Computed values

| Compound | Symmetry | System | Theory | Remark | ¹⁷⁷Hf Fermi contact hyperfine interaction [MHz] | Axial part (A∥ − A_iso)/2 of the ¹⁷⁷Hf hyperfine tensor [MHz] |
|---|---|---|---|---|---|---|
| monoclinic HfO2 | P21/c, monoclinic | F_O-Sc_Hf pair, charge +1, spin 1/2, on the O site with 3 Hf at a mean 2.08 Å, about C1 symmetry, nucleus: Hf with 7 O at 2.04 to 2.23 Å, 2.17 Å from the atom with the most spin | PBEsol on HSE06 geometries | the isotropic part lacks core polarization | -12.5 | -0.34 |